## Mg2Au4AgAl (space group R-3m), (11-20) surface, 6.8 Å film
HSEsol results
remark: doubtful: it includes the strain energy of another functional's geometry
γ_surf: 1.1 J m⁻²

## trigonal PdAuNiSn2(11-20) (space group P3m1), 6.6 Å thick film
PET-OMat-S (machine-learned potential) results
γ_surf: 0.7 J m⁻²

## rhombohedral Sr2PdZn(11-20) (space group R3m), 6.6 Å thick film
SevenNet-0 (machine-learned potential) results
γ_surf: 0.4 J m⁻²

## orthorhombic La2Sb(001) (space group Pnma), 5.2 Å thick film
r2SCAN results
γ_surf: 0.8 J m⁻²

## monoclinic sodium nickel dioxide(100), 7.5 Å thick film
PET-OMat-S (machine-learned potential) results
γ_surf: 1.1 J m⁻²

## tetragonal WAl(110) (space group P4/nmm), 11.5 Å thick film
SOGGA results
γ_surf: 2.3 J m⁻²

## monoclinic YSc4AlN6(100) (space group C2/m), 9.5 Å thick film
PET-OMat-S+D3(BJ) (machine-learned potential) results
remark: doubtful: the cell's symmetry or starting geometry may have kept it from a lower structure
γ_surf: 3.0 J m⁻²

## VCr2Mn (space group F-43m), (110) surface, 4.0 Å film
rMS-RPBEl results
remark: doubtful: it includes the strain energy of another functional's geometry
γ_surf: 2.4 J m⁻²

## Sc5SnTe5 (space group C2/m), (100) surface, 12.2 Å film
WC results
remark: doubtful: it includes the strain energy of another functional's geometry
γ_surf: 1.1 J m⁻²

## Rb2NaIrBr6 (space group P-3m1), (10-10) surface, 19.1 Å film
HSE06 results
γ_surf: 0.1 J m⁻²

## orthorhombic Ag2In(001) (space group Cmcm), 7.2 Å thick film
r2SCAN+SOC results
remark: doubtful: it includes the strain energy of another functional's geometry
γ_surf: 0.7 J m⁻²

## rutile GeO2 (space group P42/mnm), (100) surface, 8.9 Å film
r2SCAN results
γ_surf: 1.2 J m⁻²